DFT results

crystal, case, functional, remark, result
gas-phase reaction MoOCl4 + Si(OOH)(OSiH3)3 → Mo(OOSi(OSiH3)3)(OH)Cl4, second reactant: a molecular model of a hydroperoxide; surface modeled: silica, ωB97X-D3(BJ), -, change in entropy from reactants to products at 298 K and 1 bar -204.2 J/(mol K); ΣZPE(products) − ΣZPE(reactants) 2.8 kJ mol⁻¹
otherwise bare GaN(10-10), "reaction CH3* + H* → CH4(g) (recombinative desorption) at two bonded surface atoms (Ga-CH3 and N-H), 1.32 nm² cell", transition-state theory on rev-vdW-DF2//r2SCAN+rVV10, r2SCAN+rVV10 missed its lab check on barriers, "log10 of the rate coefficient for crossing the barrier, in s⁻¹, at 700 °C 1.3; log10 of the rate coefficient for crossing the barrier, in s⁻¹, at 900 °C 3.3; log10 of the rate coefficient for crossing the barrier, in s⁻¹, at 1100 °C 4.7"
HCHO adsorbed on Al-terminated Al3Ti(110), -, detailed balance with unit sticking on optB88-vdW//rev-vdW-DF2, the same calculation in rev-vdW-DF2 missed its lab check on binding energies, "desorption rate constant at 200 °C, log10(k/s⁻¹) 0.1; desorption rate constant at 300 °C, log10(k/s⁻¹) 3.1; desorption rate constant at 400 °C, log10(k/s⁻¹) 5.1"
"hydroxylated monoclinic ZrO2(-111), with 4.5 bridging OH per nm²", "reaction O-H* + MoO2Cl2 → O-MoO2Cl* + HCl at a full inhibitor layer of acetylacetone (enol) (bound by Hacac + OH* → C5H7O2* + H2O; 3.0 per nm²), 1.33 nm² cell", r2SCAN+rVV10, -, H–Cl distance between the reacting atoms in the transition state 1.40 Å; Mo–O distance between the reacting atoms in the transition state 1.92 Å; O–H distance between the reacting atoms in the transition state 1.52 Å; Mo–Cl distance between the reacting atoms in the transition state 2.80 Å
amorphous SiO2 with 4.1 OH/nm², "band of the twist of CH2 bonded to C and N (2 modes per cell) at the reacting site after the step O-H* + O-Hf(NEtMe)3* → (O)2Hf(NEtMe)2* + HNEtMe (earlier: Hf(NEtMe)4 binds at O-H and loses NEtMe as HNEtMe), 1.5 nm² cell", r2SCAN+rVV10, "such values missed their lab check in r2SCAN+rVV10; one small patch, and a learned potential made the glass; the product may have lower forms", intensity-weighted mean harmonic frequency 1335 cm^-1
ZB AlN containing 25% yttrium (cation basis), "stress-free, one quasi-random Al36Y12N48 cell", r2SCAN+rVV10, not checked against measurements, total energy relative to the wurtzite structure 151.7 meV per formula unit
bare W(110) surface, "reaction Hf(NMe2)4 → C8H23HfN4* + H* (by C-H scission; Hf(NMe2)4 = tetrakis(dimethylamido)hafnium), 1.13 nm² cell", rev-vdW-DF2//r2SCAN+rVV10, r2SCAN+rVV10 missed its lab check on barriers, reaction barrier from the adsorbed state 0.37 eV; transition-state energy referenced to the reactants at infinite separation -3.04 eV
oxygen vacancy near the interface of silicon (001) with Al2O3, "1.4 Å into the amorphous Al2O3 from interface 1, the upper (001) face of Si against Al2O3, total charge +1, reaction: H in the O vacancy → the vacancy + H on a nearby anion", HISS, one path at one site in one model; not checked against measurements, "forward activation energy 2.65 eV; reverse activation energy 0.04 eV; reaction energy, ΔE 2.61 eV"
the (101) twin boundary in C54 TiSi2, with a the shortest axis and c the longest, r2SCAN + Landauer transport, this method missed its lab check on pure metals' clean boundaries, ASR (area-specific resistance) 0.952 fΩ m²; mean electron reflection probability 38.0 %; ballistic Landauer conductance per unit area 0.3989 ×10¹⁵ S/m²
a free-standing (111) film of 5 cation layers cut from polar orthorhombic (Pca21) Hf0.5Zr0.5O2, "polar axis c, Hf and Zr in alternate planes, bare", r2SCAN+rVV10, this method missed its lab check, percent change in the distance between cation planes 1 and 2 with respect to the bulk (counting from the positively polarized surface) 0.1 %; percent change in the distance between cation planes 2 and 3 with respect to the bulk (counting from the positively polarized surface) 0.5 %; percent change in the distance between cation planes 3 and 4 with respect to the bulk (counting from the positively polarized surface) 0.4 %; percent change in the distance between cation planes 4 and 5 with respect to the bulk (counting from the positively polarized surface) 0.0 %
electron-induced dipolar dissociation of gaseous Cu(NH2)2 into Cu(NH2)⁺ and NH2⁻, -, CCSD(T)//ωB97X-D3(BJ), not checked against measurements, thermochemical reaction threshold ΔE(0 K) 9.87 eV
β-Si3N4(0001) with 6.0 OH and 6.0 NH per nm², "reaction O-H* + HfCl4 → O-HfCl3* + HCl (first ligand exchange), 1.50 nm² cell", transition-state theory on r2SCAN+rVV10, this method missed its lab check on barriers; a lower path may exist; the products lie above the transition state, log10 of the rate constant in s⁻¹ from the adsorbed state at 400 °C 3.7